Simulation summary

According to PET-OMat-S+D3(BJ) (machine-learned potential), fcc Ar (Fm-3m) has a volume of 39.1 Å³ per atom.
According to hybrid DFT (HSE06), Nb3Ni2 (P63/mmc) has a volume of 16.2 Å³ per atom.
According to DFT (r2SCAN), CoNiCu3 (Imm2) has a volume of 11.2 Å³ per atom.
According to DFT (r2SCAN), Cu2SiSe3 (Cc) (-0.8% biaxial strain in the (010) plane) has a volume of 20.5 Å³ per atom.
At the hybrid DFT (HSE06) level, NaSrSbCl6 (P312) shows a volume of 30.3 Å³ per atom.
At the DFT (PBEsol) level, Mo2FeGaN (P4/mmm) shows a volume of 12.4 Å³ per atom.
At the PET-OMat-S (machine-learned potential) level, Sr2PtAl (R3m) (+2.4% (0001) biaxial strain) shows a volume of 36.4 Å³ per atom.
At the DFT (r2SCAN) level, MnFe4Pt2Ni (P2/m) (Pmmm order) shows a volume of 13.2 Å³ per atom.
At the DFT (PBEsol) level, CdHfN2 (P3m1) shows a volume of 13.4 Å³ per atom.
At the DFT (PBEsol) level, Sr4Ir4Ga2SiGe (I4mm) (under uniaxial strain of -1.2% in the [100] direction) shows a volume of 22.5 Å³ per atom.
According to DFT (PBEsol), Ir3PdCu2 (P4mm) has a volume of 13.3 Å³ per atom.
At the HSE03 level, HfScIr2 (Fm-3m) shows a volume of 17.0 Å³ per atom.